Computed values

Compound, Symmetry, Method, Average interband contribution to Im(ε) in the 800–2500 nm range
Sc4AsTe2Se, #10, r2SCAN meta-GGA, 11
Co3Pd5, P4/mmm, r2SCAN meta-GGA, 40
Sc3Ir2Si4, C2/m, r2SCAN meta-GGA, 29
La5Zn2Sn5, #12, r2SCAN meta-GGA, 29